Computed values

According to HSE12s, Ti$_2$PtSi$_2$ (#127) has a calculated band gap of 0.00 eV.

At the HSEsol level, the (101) facet of RhAuIn$_4$ (#123) (11.1 Å film) shows a calculated band gap of 0.00 eV.

According to HISS+SOC, the (010) facet of Pb$_2$Sn$_2$HgS$_5$ (#8) (6.2 Å film) has a calculated band gap of 1.13 eV.

At the HSE level, PtCo$_5$Al$_6$ (#65) shows a calculated band gap of 0.00 eV.

At the HSE level, the (110) facet of AgCuAu$_2$Sn$_2$ (#67) (10.6 Å film) shows a calculated band gap of 0.00 eV.

According to MVS, the (100) surface of Cs2MgCl4 (I4/mmm) (5.1 Å film) has a calculated band gap of 5.86 eV.

According to sX-LDA, the (100) surface of Pb2SnS3 (Imm2) (8.3 Å film) has a calculated band gap of 1.37 eV.

At the HSE12s level, a thin film exposing the (100) face of Ir$_4$Al (about 9 Å thick ({310} on the underlying cubic axes), with Co for the outermost Ir) shows a calculated band gap of 0.00 eV.

According to optB88-vdW, a thin film exposing the (001) face of YZn$_3$ (about 10 Å thick, with Li for the outermost Zn) has a calculated band gap of 0.00 eV.

According to GGA-PBEsol, Ca$_6$Cu$_{14}$MgZn$_2$Ag (#160) has a calculated band gap of 0.00 eV.

At the BEEF-vdW level, the (11$\bar{2}$0) facet of Rb$_2$YScS$_4$ (#164) (7.8 Å film) shows a calculated band gap of 2.22 eV.

At the HSE level, MoWRu$_6$Ge$_8$ (#146) shows a calculated band gap of 0.00 eV.